Relaxed structures from a DFT study of the etch step (*Si)(*SiH)SiBr2 + Br2(g) → (*SiH)SiBr3 + *SiBr (Br2 breaking the Si-Si back bond; once the site has reacted with 1 HBr) on Si(110), with one H on each top Si atom

They can include metastable forms, forms that only their symmetry keeps from distorting, and reference structures, such as a clean host or a free molecule. Many lattices were held, and may come from another functional. Learned potentials proposed many of the starting structures, and made any amorphous part.

A slab (4 Br, 24 H and 60 Si atoms), relaxed in r2SCAN+rVV10 with the first 24 atoms held:
88
Lattice="11.531 0 0 0 10.8715 0 0 0 27.5" pbc="T T F"
H 0 0.874 6
H 3.844 0.874 6
H 7.687 0.874 6
H 1.922 3.203 6
H 5.766 3.203 6
H 9.609 3.203 6
H 0 6.309 6
H 3.844 6.309 6
H 7.687 6.309 6
H 1.922 8.639 6
H 5.766 8.639 6
H 9.609 8.639 6
Si 0 0 7.214
Si 3.844 0 7.214
Si 7.687 0 7.214
Si 1.922 4.077 7.214
Si 5.766 4.077 7.214
Si 9.609 4.077 7.214
Si 0 5.436 7.214
Si 3.844 5.436 7.214
Si 7.687 5.436 7.214
Si 1.922 9.513 7.214
Si 5.766 9.513 7.214
Si 9.609 9.513 7.214
Si 0.016 1.372 9.111
Si 3.851 1.367 9.126
Si 7.669 1.368 9.124
Si 1.934 2.722 9.118
Si 9.605 2.698 9.108
Si 3.851 6.778 9.145
Si 7.671 6.786 9.118
Si 11.525 6.8 9.111
Si 1.929 8.145 9.119
Si 5.758 8.155 9.126
Si 9.595 8.155 9.124
Si 5.763 2.738 9.183
Si 0.022 0.021 11.02
Si 3.844 0.018 11.044
Si 9.599 4.047 11.016
Si 1.923 4.06 11.043
Si 7.686 5.406 11.019
Si 11.518 5.4 10.989
Si 1.937 9.516 11.023
Si 5.751 9.52 11.039
Si 9.608 9.596 10.983
Si 7.654 0.036 11.053
Si 3.85 5.409 11.075
Si 5.757 4.045 11.194
Si 11.512 6.835 12.818
Si 7.774 6.902 12.799
Si 9.592 2.707 12.947
Si 1.934 8.093 12.886
Si 5.794 8.141 12.936
Si 9.659 8.254 12.864
Si 3.796 1.299 13.023
Si 7.67 1.341 13.029
Si 11.516 1.347 12.96
Si 1.898 2.709 12.969
Si 3.882 6.754 12.994
Si 5.714 2.656 13.201
H 6.517 4.998 14.517
Si 11.488 5.555 14.733
Si 7.875 5.657 14.729
Si 1.787 4.143 14.822
Si 9.644 4.144 14.793
Si 1.856 9.383 14.802
Si 3.791 10.651 14.82
Si 5.788 9.446 14.873
Si 9.628 9.494 14.851
Si 0.014 10.827 14.852
Si 7.7 10.807 14.907
Si 3.739 5.451 14.981
Si 5.365 3.782 15.387
H 7.766 6.539 15.918
H 1.493 3.328 16.027
H 9.731 3.346 16.044
H 11.487 6.41 15.958
H 1.822 8.514 16.015
H 9.662 8.561 16.016
H 3.672 0.468 16.112
H 0.072 0.808 16.078
H 7.741 0.824 16.101
H 5.781 8.538 16.057
H 3.648 6.353 16.166
Br 3.971 2.725 16.992
Br 6.975 3.815 16.993
Br 5.634 0.562 18.212
Br 7.058 9.717 18.936

A slab (4 Br, 24 H and 60 Si atoms), relaxed in r2SCAN+rVV10 with the first 24 atoms held:
88
Lattice="11.531 0 0 0 10.8715 0 0 0 27.5" pbc="T T F"
H 0 0.874 6
H 3.844 0.874 6
H 7.687 0.874 6
H 1.922 3.203 6
H 5.766 3.203 6
H 9.609 3.203 6
H 0 6.309 6
H 3.844 6.309 6
H 7.687 6.309 6
H 1.922 8.639 6
H 5.766 8.639 6
H 9.609 8.639 6
Si 0 0 7.214
Si 3.844 0 7.214
Si 7.687 0 7.214
Si 1.922 4.077 7.214
Si 5.766 4.077 7.214
Si 9.609 4.077 7.214
Si 0 5.436 7.214
Si 3.844 5.436 7.214
Si 7.687 5.436 7.214
Si 1.922 9.513 7.214
Si 5.766 9.513 7.214
Si 9.609 9.513 7.214
Si 0.006 1.371 9.121
Si 3.837 1.359 9.119
Si 7.691 1.361 9.118
Si 1.927 2.731 9.127
Si 5.764 2.716 9.125
Si 9.611 2.725 9.131
Si 7.685 6.794 9.136
Si 11.529 6.787 9.122
Si 1.91 8.143 9.124
Si 5.761 8.141 9.114
Si 9.616 8.144 9.119
Si 3.84 6.79 9.152
Si 0 0.027 11.042
Si 1.927 4.103 11.038
Si 5.769 4.101 11.034
Si 9.608 4.102 11.04
Si 5.754 9.493 11.022
Si 9.641 9.507 11.024
Si 3.81 10.814 10.99
Si 7.699 10.819 10.99
Si 0.002 5.454 11.056
Si 3.849 5.454 11.11
Si 7.693 5.458 11.078
Si 1.887 9.481 11.051
Si 5.745 2.536 12.767
Si 3.787 1.289 12.883
Si 7.717 1.302 12.879
Si 11.511 1.435 12.936
Si 1.937 2.741 12.935
Si 9.553 2.756 12.951
Si 0.004 6.774 13.007
Si 7.709 6.847 12.988
Si 1.927 8.154 13.008
Si 5.785 8.186 12.972
Si 9.644 8.188 12.963
Si 3.884 6.81 13.066
Si 7.707 0.032 14.842
Si 0.005 0.095 14.838
Br 5.686 3.477 14.812
Si 5.786 9.58 14.848
Si 3.848 0.022 14.855
Si 1.869 4.029 14.891
Si 9.49 4.074 14.898
Si 11.46 5.333 14.881
Si 1.899 9.599 14.875
Si 9.648 9.598 14.852
Si 8 5.867 15.099
Si 3.366 5.807 15.175
H 2.408 6.867 15.624
H 8.813 6.871 15.838
H 6.755 5.737 15.89
H 3.851 0.944 16.028
H 7.714 0.95 16.018
H 5.813 8.692 16.04
H 11.528 0.958 16.058
H 1.904 3.109 16.062
H 9.49 3.191 16.103
H 11.47 6.198 16.096
H 1.826 8.826 16.148
H 9.707 8.794 16.104
Si 4.092 5.605 17.425
Br 5.259 3.854 18.127
Br 5.058 7.393 18.311
Br 2.098 5.438 18.416

A slab (4 Br, 24 H and 60 Si atoms), relaxed in r2SCAN+rVV10 with the first 24 atoms held:
88
Lattice="11.531 0 0 0 10.8715 0 0 0 27.5" pbc="T T F"
H 0 0.874 6
H 3.844 0.874 6
H 7.687 0.874 6
H 1.922 3.203 6
H 5.766 3.203 6
H 9.609 3.203 6
H 0 6.309 6
H 3.844 6.309 6
H 7.687 6.309 6
H 1.922 8.639 6
H 5.766 8.639 6
H 9.609 8.639 6
Si 0 0 7.214
Si 3.844 0 7.214
Si 7.687 0 7.214
Si 1.922 4.077 7.214
Si 5.766 4.077 7.214
Si 9.609 4.077 7.214
Si 0 5.436 7.214
Si 3.844 5.436 7.214
Si 7.687 5.436 7.214
Si 1.922 9.513 7.214
Si 5.766 9.513 7.214
Si 9.609 9.513 7.214
Si 0.019 1.374 9.107
Si 3.85 1.362 9.143
Si 7.671 1.368 9.12
Si 1.936 2.721 9.122
Si 9.609 2.694 9.103
Si 0.001 6.798 9.119
Si 3.849 6.779 9.141
Si 7.675 6.794 9.105
Si 1.933 8.153 9.124
Si 5.755 8.157 9.122
Si 9.603 8.158 9.124
Si 5.762 2.734 9.181
Si 0.025 0.036 11.021
Si 7.656 0.036 11.045
Si 9.603 4.038 11.011
Si 7.693 5.397 10.984
Si 11.52 5.389 10.997
Si 1.935 9.528 11.03
Si 5.747 9.531 11.029
Si 9.619 9.604 10.98
Si 3.846 0.039 11.095
Si 1.927 4.046 11.059
Si 3.847 5.399 11.06
Si 5.763 4.047 11.184
Si 7.783 6.914 12.73
Si 11.495 6.803 12.841
Si 9.588 2.701 12.946
Si 1.909 8.077 12.868
Si 5.788 8.116 12.889
Si 9.667 8.262 12.86
Si 7.664 1.342 13.015
Si 11.524 1.356 12.967
Si 1.912 2.712 13.008
Si 3.863 6.756 12.961
Si 3.829 1.321 13.113
Si 5.753 2.717 13.223
H 6.496 5.207 14.602
Si 7.917 5.745 14.691
Si 9.583 4.128 14.8
Si 11.454 5.519 14.772
Si 1.827 9.354 14.785
Si 5.789 9.386 14.832
Si 0.008 10.83 14.85
Si 1.792 4.15 14.862
Si 9.618 9.504 14.854
Si 3.786 10.579 14.861
Si 7.666 10.787 14.875
Si 3.71 5.502 14.96
Si 5.403 3.92 15.383
H 7.973 6.715 15.81
H 11.431 6.39 15.985
H 1.774 8.486 15.999
H 5.819 8.481 16.02
H 9.665 8.575 16.019
H 0.083 0.802 16.08
H 7.62 0.785 16.082
H 1.591 3.343 16.092
H 9.546 3.339 16.062
H 3.611 6.436 16.12
H 3.672 0.193 16.249
Br 4.242 2.521 16.739
Br 6.799 4.418 17.208
Br 8.045 1.971 18.446
Br 9.146 10.866 19.005

A slab (4 Br, 24 H and 60 Si atoms), relaxed in r2SCAN+rVV10 with the first 24 atoms held:
88
Lattice="11.531 0 0 0 10.8715 0 0 0 27.5" pbc="T T F"
H 0 0.874 6
H 3.844 0.874 6
H 7.687 0.874 6
H 1.922 3.203 6
H 5.766 3.203 6
H 9.609 3.203 6
H 0 6.309 6
H 3.844 6.309 6
H 7.687 6.309 6
H 1.922 8.639 6
H 5.766 8.639 6
H 9.609 8.639 6
Si 0 0 7.214
Si 3.844 0 7.214
Si 7.687 0 7.214
Si 1.922 4.077 7.214
Si 5.766 4.077 7.214
Si 9.609 4.077 7.214
Si 0 5.436 7.214
Si 3.844 5.436 7.214
Si 7.687 5.436 7.214
Si 1.922 9.513 7.214
Si 5.766 9.513 7.214
Si 9.609 9.513 7.214
Si 0.007 1.372 9.12
Si 3.837 1.36 9.119
Si 7.691 1.361 9.118
Si 1.927 2.731 9.125
Si 5.764 2.716 9.127
Si 9.61 2.725 9.131
Si 7.685 6.794 9.136
Si 11.529 6.787 9.123
Si 1.91 8.143 9.125
Si 5.761 8.141 9.114
Si 9.616 8.144 9.118
Si 3.841 6.79 9.153
Si 0 0.028 11.041
Si 1.927 4.104 11.034
Si 5.768 4.102 11.038
Si 9.607 4.103 11.039
Si 5.754 9.494 11.021
Si 9.641 9.509 11.023
Si 3.811 10.816 10.991
Si 7.699 10.821 10.991
Si 0.002 5.455 11.057
Si 3.847 5.455 11.113
Si 7.693 5.459 11.078
Si 1.888 9.482 11.051
Si 5.744 2.54 12.774
Si 3.788 1.289 12.885
Si 7.716 1.305 12.88
Si 11.511 1.435 12.934
Si 1.937 2.739 12.925
Si 9.553 2.758 12.951
Si 0.003 6.775 13.009
Si 7.712 6.852 12.983
Si 1.925 8.155 13.009
Si 5.784 8.186 12.971
Si 9.645 8.193 12.963
Si 3.881 6.811 13.071
Si 7.706 0.035 14.842
Si 0.008 0.097 14.836
Br 5.687 3.473 14.826
Si 5.788 9.579 14.848
Si 3.848 0.019 14.856
Si 1.866 4.021 14.881
Si 9.485 4.078 14.898
Si 11.459 5.33 14.881
Si 1.9 9.599 14.875
Si 9.648 9.602 14.853
Si 8.001 5.878 15.096
Si 3.359 5.8 15.179
H 2.392 6.851 15.634
H 8.819 6.88 15.833
H 6.75 5.761 15.88
H 3.849 0.939 16.031
H 7.708 0.954 16.018
H 1.892 3.085 16.04
H 5.824 8.688 16.038
H 0.002 0.962 16.055
H 9.483 3.194 16.101
H 11.478 6.19 16.1
H 1.829 8.826 16.148
H 9.708 8.799 16.105
Si 4.085 5.636 17.433
Br 5.448 4.037 18.148
Br 4.818 7.533 18.314
Br 2.124 5.243 18.425

A slab (4 Br, 24 H and 60 Si atoms), relaxed in r2SCAN+rVV10 with the first 24 atoms held:
88
Lattice="11.531 0 0 0 10.8715 0 0 0 27.5" pbc="T T F"
H 0 0.874 6
H 3.844 0.874 6
H 7.687 0.874 6
H 1.922 3.203 6
H 5.766 3.203 6
H 9.609 3.203 6
H 0 6.309 6
H 3.844 6.309 6
H 7.687 6.309 6
H 1.922 8.639 6
H 5.766 8.639 6
H 9.609 8.639 6
Si 0 0 7.214
Si 3.844 0 7.214
Si 7.687 0 7.214
Si 1.922 4.077 7.214
Si 5.766 4.077 7.214
Si 9.609 4.077 7.214
Si 0 5.436 7.214
Si 3.844 5.436 7.214
Si 7.687 5.436 7.214
Si 1.922 9.513 7.214
Si 5.766 9.513 7.214
Si 9.609 9.513 7.214
Si 0.02 1.373 9.109
Si 3.853 1.365 9.135
Si 7.67 1.369 9.121
Si 1.936 2.722 9.121
Si 9.609 2.696 9.105
Si 3.849 6.778 9.143
Si 7.673 6.788 9.114
Si 11.53 6.798 9.114
Si 1.93 8.148 9.122
Si 5.756 8.155 9.123
Si 9.6 8.155 9.124
Si 5.763 2.739 9.183
Si 0.025 0.029 11.022
Si 7.656 0.038 11.049
Si 9.604 4.042 11.012
Si 7.691 5.398 11.006
Si 11.521 5.397 10.995
Si 1.938 9.522 11.026
Si 5.75 9.526 11.031
Si 9.613 9.604 10.978
Si 3.843 0.027 11.07
Si 1.926 4.05 11.056
Si 3.846 5.405 11.068
Si 5.757 4.046 11.195
Si 11.507 6.834 12.823
Si 7.79 6.901 12.771
Si 9.592 2.705 12.945
Si 1.928 8.096 12.883
Si 5.798 8.113 12.896
Si 9.663 8.265 12.859
Si 7.666 1.345 13.021
Si 11.521 1.35 12.967
Si 1.904 2.712 12.999
Si 3.872 6.753 12.98
Si 3.807 1.3 13.073
Si 5.722 2.675 13.214
H 6.511 5.074 14.565
Si 11.47 5.555 14.741
Si 7.89 5.685 14.714
Si 9.626 4.14 14.792
Si 1.779 4.16 14.845
Si 1.851 9.373 14.811
Si 5.803 9.395 14.83
Si 3.812 10.602 14.849
Si 9.626 9.502 14.853
Si 0.016 10.831 14.859
Si 7.682 10.797 14.885
Si 3.729 5.472 14.973
Si 5.331 3.794 15.395
H 7.853 6.595 15.886
H 9.675 3.339 16.045
H 11.452 6.413 15.964
H 1.8 8.488 16.012
H 5.819 8.494 16.022
H 9.656 8.564 16.013
H 0.068 0.804 16.089
H 7.649 0.79 16.1
H 1.487 3.366 16.063
H 3.656 6.387 16.149
H 3.78 0.318 16.199
Br 4.023 2.642 16.877
Br 6.928 3.983 17.064
Br 7.391 1.562 18.865
Br 8.008 10.624 20.184

A slab (4 Br, 24 H and 60 Si atoms), relaxed in r2SCAN+rVV10 with the first 24 atoms held:
88
Lattice="11.531 0 0 0 10.8715 0 0 0 27.5" pbc="T T F"
H 0 0.874 6
H 3.844 0.874 6
H 7.687 0.874 6
H 1.922 3.203 6
H 5.766 3.203 6
H 9.609 3.203 6
H 0 6.309 6
H 3.844 6.309 6
H 7.687 6.309 6
H 1.922 8.639 6
H 5.766 8.639 6
H 9.609 8.639 6
Si 0 0 7.214
Si 3.844 0 7.214
Si 7.687 0 7.214
Si 1.922 4.077 7.214
Si 5.766 4.077 7.214
Si 9.609 4.077 7.214
Si 0 5.436 7.214
Si 3.844 5.436 7.214
Si 7.687 5.436 7.214
Si 1.922 9.513 7.214
Si 5.766 9.513 7.214
Si 9.609 9.513 7.214
Si 0.019 1.373 9.109
Si 3.855 1.366 9.133
Si 7.67 1.371 9.122
Si 1.937 2.721 9.119
Si 9.609 2.698 9.108
Si 3.85 6.779 9.143
Si 7.673 6.785 9.12
Si 11.528 6.798 9.112
Si 1.929 8.146 9.12
Si 5.759 8.155 9.124
Si 9.598 8.154 9.123
Si 5.764 2.741 9.183
Si 0.023 0.026 11.02
Si 9.605 4.045 11.017
Si 7.691 5.4 11.019
Si 11.524 5.4 10.992
Si 1.938 9.521 11.021
Si 5.754 9.524 11.033
Si 9.608 9.604 10.977
Si 3.842 0.021 11.06
Si 7.656 0.042 11.052
Si 1.928 4.052 11.051
Si 3.848 5.407 11.069
Si 5.756 4.044 11.195
Si 7.789 6.894 12.799
Si 11.515 6.852 12.808
Si 1.94 8.107 12.887
Si 5.802 8.115 12.903
Si 9.662 8.265 12.857
Si 7.666 1.348 13.027
Si 11.52 1.35 12.962
Si 1.902 2.711 12.99
Si 9.593 2.708 12.951
Si 3.878 6.754 12.982
Si 3.8 1.289 13.057
Si 5.707 2.66 13.203
H 6.531 4.993 14.557
Si 11.48 5.578 14.719
Si 7.881 5.655 14.736
Si 9.652 4.149 14.794
Si 1.774 4.17 14.828
Si 1.869 9.385 14.819
Si 5.811 9.399 14.836
Si 9.639 9.501 14.848
Si 3.829 10.618 14.853
Si 0.028 10.834 14.855
Si 7.695 10.793 14.888
Si 3.737 5.468 14.972
Si 5.305 3.752 15.385
H 11.471 6.429 15.947
H 7.786 6.519 15.94
H 1.423 3.386 16.036
H 9.746 3.354 16.048
H 1.811 8.495 16.016
H 5.824 8.504 16.031
H 9.667 8.558 16.004
H 0.083 0.819 16.077
H 7.681 0.774 16.11
H 3.827 0.37 16.188
H 3.665 6.378 16.152
Br 3.919 2.706 16.885
Br 6.96 3.736 16.998
Br 6.714 1.217 18.866
Br 6.681 10.191 20.195

A slab (4 Br, 24 H and 60 Si atoms), relaxed in r2SCAN+rVV10 with the first 24 atoms held:
88
Lattice="11.531 0 0 0 10.8715 0 0 0 27.5" pbc="T T F"
H 0 0.874 6
H 3.844 0.874 6
H 7.687 0.874 6
H 1.922 3.203 6
H 5.766 3.203 6
H 9.609 3.203 6
H 0 6.309 6
H 3.844 6.309 6
H 7.687 6.309 6
H 1.922 8.639 6
H 5.766 8.639 6
H 9.609 8.639 6
Si 0 0 7.214
Si 3.844 0 7.214
Si 7.687 0 7.214
Si 1.922 4.077 7.214
Si 5.766 4.077 7.214
Si 9.609 4.077 7.214
Si 0 5.436 7.214
Si 3.844 5.436 7.214
Si 7.687 5.436 7.214
Si 1.922 9.513 7.214
Si 5.766 9.513 7.214
Si 9.609 9.513 7.214
Si 0.007 1.372 9.12
Si 3.839 1.36 9.119
Si 7.691 1.362 9.118
Si 1.928 2.731 9.126
Si 5.765 2.718 9.126
Si 9.611 2.725 9.13
Si 7.686 6.794 9.137
Si 11.53 6.786 9.121
Si 1.911 8.142 9.124
Si 5.762 8.141 9.114
Si 9.617 8.144 9.118
Si 3.841 6.79 9.153
Si 0.002 0.027 11.041
Si 1.927 4.104 11.035
Si 5.768 4.102 11.038
Si 9.608 4.102 11.038
Si 1.889 9.482 11.049
Si 5.756 9.495 11.02
Si 9.642 9.508 11.022
Si 3.812 10.815 10.99
Si 7.701 10.822 10.991
Si 0.002 5.456 11.056
Si 3.848 5.454 11.113
Si 7.694 5.458 11.08
Si 5.744 2.541 12.775
Si 3.791 1.288 12.885
Si 7.716 1.306 12.882
Si 11.513 1.435 12.935
Si 1.939 2.739 12.927
Si 9.554 2.759 12.95
Si 0.004 6.776 13.007
Si 7.712 6.853 12.985
Si 1.926 8.157 13.008
Si 5.785 8.188 12.97
Si 9.645 8.194 12.964
Si 3.883 6.813 13.069
Si 7.708 0.037 14.844
Si 0.01 0.099 14.838
Br 5.687 3.482 14.824
Si 5.791 9.578 14.849
Si 3.851 0.02 14.856
Si 1.869 4.024 14.88
Si 9.487 4.081 14.893
Si 11.461 5.331 14.878
Si 1.902 9.6 14.876
Si 9.651 9.605 14.854
Si 8.007 5.882 15.1
Si 3.357 5.808 15.177
H 2.39 6.86 15.626
H 8.831 6.887 15.827
H 6.766 5.76 15.898
H 3.852 0.941 16.03
H 7.706 0.954 16.021
H 1.897 3.095 16.045
H 5.823 8.684 16.038
H 0.007 0.965 16.056
H 9.484 3.193 16.093
H 11.478 6.196 16.094
H 1.835 8.827 16.149
H 9.71 8.805 16.109
Si 4.067 5.64 17.435
Br 5.38 4 18.15
Br 4.861 7.511 18.32
Br 2.094 5.304 18.422

A slab (4 Br, 24 H and 60 Si atoms), relaxed in r2SCAN+rVV10 with the first 24 atoms held:
88
Lattice="11.531 0 0 0 10.8715 0 0 0 27.5" pbc="T T F"
H 0 0.874 6
H 3.844 0.874 6
H 7.687 0.874 6
H 1.922 3.203 6
H 5.766 3.203 6
H 9.609 3.203 6
H 0 6.31 6
H 3.844 6.31 6
H 7.687 6.31 6
H 1.922 8.639 6
H 5.766 8.639 6
H 9.609 8.639 6
Si 0 0 7.214
Si 3.844 0 7.214
Si 7.687 0 7.214
Si 1.922 4.077 7.214
Si 5.766 4.077 7.214
Si 9.609 4.077 7.214
Si 0 5.436 7.214
Si 3.844 5.436 7.214
Si 7.687 5.436 7.214
Si 1.922 9.513 7.214
Si 5.766 9.513 7.214
Si 9.609 9.513 7.214
Si 0.006 1.372 9.12
Si 3.838 1.36 9.119
Si 7.692 1.361 9.118
Si 1.927 2.731 9.127
Si 5.765 2.718 9.126
Si 9.611 2.726 9.13
Si -0.001 6.787 9.121
Si 7.686 6.793 9.138
Si 1.911 8.143 9.124
Si 5.763 8.141 9.114
Si 9.617 8.144 9.118
Si 3.841 6.79 9.153
Si 0.001 0.028 11.041
Si 1.926 4.104 11.038
Si 5.768 4.101 11.037
Si 9.608 4.103 11.038
Si 1.889 9.483 11.049
Si 5.757 9.495 11.02
Si 9.642 9.507 11.023
Si 3.813 10.816 10.991
Si 7.701 10.822 10.991
Si 0.002 5.456 11.057
Si 3.848 5.454 11.112
Si 7.693 5.457 11.081
Si 5.745 2.541 12.773
Si 3.79 1.289 12.885
Si 7.717 1.306 12.881
Si 11.512 1.435 12.935
Si 1.939 2.74 12.932
Si 9.555 2.758 12.949
Si 0.003 6.776 13.007
Si 7.709 6.849 12.988
Si 1.926 8.157 13.006
Si 5.785 8.188 12.97
Si 9.643 8.191 12.965
Si 3.883 6.813 13.066
Si 7.706 0.038 14.843
Si 0.006 0.097 14.837
Br 5.69 3.489 14.818
Si 5.788 9.581 14.848
Si 3.848 0.021 14.856
Si 1.871 4.028 14.886
Si 9.49 4.078 14.894
Si 11.462 5.332 14.879
Si 1.899 9.599 14.874
Si 9.647 9.603 14.853
Si 8.009 5.877 15.104
Si 3.358 5.814 15.175
H 2.387 6.866 15.614
H 8.836 6.882 15.826
H 6.774 5.751 15.912
H 3.848 0.943 16.029
H 7.706 0.955 16.02
H 5.822 8.688 16.037
H 0.002 0.961 16.056
H 1.904 3.106 16.056
H 9.49 3.19 16.094
H 11.475 6.198 16.093
H 1.83 8.825 16.146
H 9.705 8.806 16.11
Si 4.07 5.645 17.433
Br 5.306 3.947 18.148
Br 4.953 7.476 18.318
Br 2.083 5.405 18.421

A slab (4 Br, 24 H and 60 Si atoms), relaxed in r2SCAN+rVV10 with the first 24 atoms held:
88
Lattice="11.531 0 0 0 10.8715 0 0 0 27.5" pbc="T T F"
H 0 0.874 6
H 3.844 0.874 6
H 7.687 0.874 6
H 1.922 3.203 6
H 5.766 3.203 6
H 9.609 3.203 6
H 0 6.309 6
H 3.844 6.309 6
H 7.687 6.309 6
H 1.922 8.639 6
H 5.766 8.639 6
H 9.609 8.639 6
Si 0 0 7.214
Si 3.844 0 7.214
Si 7.687 0 7.214
Si 1.922 4.077 7.214
Si 5.766 4.077 7.214
Si 9.609 4.077 7.214
Si 0 5.436 7.214
Si 3.844 5.436 7.214
Si 7.687 5.436 7.214
Si 1.922 9.513 7.214
Si 5.766 9.513 7.214
Si 9.609 9.513 7.214
Si 0.007 1.372 9.12
Si 3.838 1.36 9.119
Si 7.692 1.361 9.118
Si 1.927 2.731 9.128
Si 5.766 2.717 9.124
Si 9.611 2.726 9.13
Si 7.686 6.794 9.137
Si 11.53 6.786 9.121
Si 1.911 8.142 9.123
Si 5.762 8.141 9.115
Si 9.617 8.144 9.118
Si 3.841 6.79 9.152
Si 0.002 0.028 11.042
Si 1.926 4.104 11.039
Si 5.768 4.102 11.032
Si 9.607 4.103 11.038
Si 1.889 9.482 11.048
Si 5.757 9.496 11.021
Si 9.642 9.508 11.024
Si 3.812 10.816 10.99
Si 7.701 10.822 10.991
Si 0.001 5.456 11.057
Si 3.848 5.453 11.111
Si 7.693 5.458 11.081
Si 5.746 2.541 12.767
Si 3.79 1.292 12.882
Si 7.717 1.304 12.882
Si 11.513 1.437 12.936
Si 1.939 2.743 12.936
Si 9.555 2.758 12.95
Si 0.003 6.778 13.006
Si 7.709 6.849 12.991
Si 1.927 8.157 13.007
Si 5.785 8.189 12.972
Si 9.642 8.192 12.965
Si 3.884 6.813 13.065
Si 7.704 0.036 14.845
Si 0.006 0.098 14.837
Br 5.689 3.496 14.807
Si 3.847 0.026 14.853
Si 1.872 4.036 14.889
Si 9.493 4.079 14.895
Si 11.462 5.337 14.879
Si 1.9 9.602 14.873
Si 5.783 9.581 14.851
Si 9.647 9.604 14.854
Si 8.008 5.875 15.106
Si 3.363 5.819 15.176
H 2.401 6.878 15.614
H 8.829 6.882 15.833
H 6.774 5.74 15.913
H 3.847 0.95 16.025
H 7.704 0.955 16.021
H 5.804 8.692 16.044
H 0.002 0.962 16.056
H 1.903 3.119 16.065
H 9.495 3.191 16.094
H 11.473 6.205 16.091
H 1.833 8.831 16.147
H 9.708 8.804 16.109
Si 4.075 5.616 17.434
Br 5.163 3.81 18.128
Br 5.118 7.353 18.332
Br 2.08 5.527 18.429

A slab (4 Br, 24 H and 60 Si atoms), relaxed in r2SCAN+rVV10 with the first 24 atoms held:
88
Lattice="11.531 0 0 0 10.8715 0 0 0 27.5" pbc="T T F"
H 0 0.874 6
H 3.844 0.874 6
H 7.687 0.874 6
H 1.922 3.203 6
H 5.766 3.203 6
H 9.609 3.203 6
H 0 6.309 6
H 3.844 6.309 6
H 7.687 6.309 6
H 1.922 8.639 6
H 5.766 8.639 6
H 9.609 8.639 6
Si 0 0 7.214
Si 3.844 0 7.214
Si 7.687 0 7.214
Si 1.922 4.077 7.214
Si 5.766 4.077 7.214
Si 9.609 4.077 7.214
Si 0 5.436 7.214
Si 3.844 5.436 7.214
Si 7.687 5.436 7.214
Si 1.922 9.513 7.214
Si 5.766 9.513 7.214
Si 9.609 9.513 7.214
Si 0.013 1.378 9.112
Si 3.842 1.362 9.12
Si 7.686 1.363 9.123
Si 1.933 2.732 9.121
Si 9.61 2.719 9.125
Si 7.681 6.796 9.12
Si 11.527 6.784 9.122
Si 1.912 8.137 9.12
Si 5.759 8.144 9.118
Si 9.614 8.145 9.116
Si 5.765 2.725 9.152
Si 3.844 6.785 9.156
Si 0.011 0.036 11.028
Si 1.929 4.095 11.034
Si 9.603 4.089 11.033
Si 7.695 5.452 11.044
Si 1.892 9.482 11.038
Si 5.75 9.501 11.028
Si 9.647 9.537 11.001
Si 3.811 10.821 10.991
Si 7.691 10.834 11.005
Si 5.768 4.094 11.098
Si -0.001 5.44 11.05
Si 3.848 5.448 11.118
Si 3.78 1.27 12.904
Si 7.704 1.288 12.925
Si 11.506 1.43 12.93
Si 5.732 2.534 12.877
Si 1.934 2.73 12.927
Si 9.546 2.744 12.948
Si 7.754 6.894 12.886
Si 9.675 8.219 12.922
Si 0.008 6.778 12.984
Si 1.93 8.147 12.984
Si 5.793 8.181 12.971
Si 3.887 6.806 13.067
Si 11.526 0.085 14.827
Si 9.65 9.571 14.847
Si 1.859 4.032 14.867
Si 9.474 4.098 14.864
Si 11.452 5.349 14.862
Si 7.944 5.862 14.948
Si 5.768 9.533 14.887
Si 1.871 9.57 14.853
Si 3.823 10.848 14.867
Si 7.699 10.859 14.88
Br 5.589 3.264 15.034
Si 3.366 5.807 15.186
H 6.57 5.654 15.419
H 2.369 6.849 15.581
H 8.573 6.858 15.858
H 1.827 3.093 16.02
H 0.001 0.943 16.05
H 3.793 0.879 16.054
H 7.725 0.897 16.061
H 9.439 3.242 16.087
H 11.47 6.202 16.089
H 5.764 8.63 16.081
H 9.739 8.729 16.072
H 1.767 8.782 16.112
Si 4.183 5.761 17.448
Br 6.287 5.796 18.153
Br 3.319 3.948 18.405
Br 3.237 7.525 18.419
